Task: estimate the r²SCAN result for the (110) surface of R-Nb2O5 [C2/m] (7.3 Å film).
Answer: mean distance to the nearest neighbour 1.832 Å, distance between the film's outermost nuclei 5.891 Å and shortest distance between two atoms 1.806 Å

Q: What does GGA-PBE give for Cu4Al [R-3m] (remark: doubtful)?
A: The density of states at the Fermi level is 0.293 states/eV per atom.